When a surface Ni atom (bonded to 5 Si, and to Mg of the adsorbate; 0.1 Å below the adsorbate-free surface's top heavy atom) beside intact adsorbed MgCp2 on bare NiSi(010), in the setting Pnma, whose b is the shortest axis (coverage 0.89 per nm²) is calculated with RPBE ΔSCF on r²SCAN+rVV10 geometries (remark: its lab check passed, but had no case like this; the thin slab distorts; the surface is metastable, as it has a lower form; partly dissociated, with a bond stretched by over 18%; at best metastable, as a reacted form is lower), the ΔEB(Ni 2p3/2) relative to the substrate line is -0.55 eV.